Simulation summary

formula & symmetry & functional & result \\
\hline
orthorhombic intermetallic Zr4Rh3Cu & No. 47 & DFT (r2SCAN) & resistivity times mean free path along worst axis 14.0 ×10⁻¹⁶ Ω m² \\
TiWGe & Pnma & DFT (r2SCAN) & resistivity times mean free path along worst axis 24.5 ×10⁻¹⁶ Ω m² \\
tetragonal scandium magnesium iron carbide (Sc2MgFeC) & No. 123 & DFT (r2SCAN) & resistivity times mean free path along worst axis 37.6 ×10⁻¹⁶ Ω m² \\
rhombohedral intermetallic La8Ir3PdAu4 & No. 166 & DFT (r2SCAN) & resistivity times mean free path along worst axis 24.5 ×10⁻¹⁶ Ω m² \\
trigonal hafnium gallium nitride (Hf10Ga6N) & No. 162 & DFT (r2SCAN) & resistivity times mean free path along worst axis 26.6 ×10⁻¹⁶ Ω m² \\
hexagonal zirconium rhodium phosphide (Zr6RhP2) & No. 189 & DFT (r2SCAN) & resistivity times mean free path along worst axis 21.1 ×10⁻¹⁶ Ω m² \\
orthorhombic tantalum boride (Ta5B6) & No. 65 & DFT (r2SCAN) & resistivity times mean free path along worst axis 14.4 ×10⁻¹⁶ Ω m² \\
YScNi & C2/m & DFT (r2SCAN) & resistivity times mean free path along worst axis 25.7 ×10⁻¹⁶ Ω m²; spin polarisation of current 4 % \\
tetragonal scandium rhenium silicide (Sc2Re3Si4) & No. 92 & DFT (r2SCAN) & resistivity times mean free path along worst axis 61.1 ×10⁻¹⁶ Ω m² \\
tetragonal intermetallic Sr2Zn7In & No. 115 & DFT (r2SCAN) & resistivity times mean free path along worst axis 18.5 ×10⁻¹⁶ Ω m² \\
Sr2MgAg3Bi4 & P-4m2 & r²SCAN+rVV10 & resistivity times mean free path along worst axis 454 ×10⁻¹⁶ Ω m² \\
tetragonal yttrium scandium phosphide (Y2ScP2) & No. 127 & DFT (r2SCAN) & resistivity times mean free path along worst axis 21.1 ×10⁻¹⁶ Ω m² \\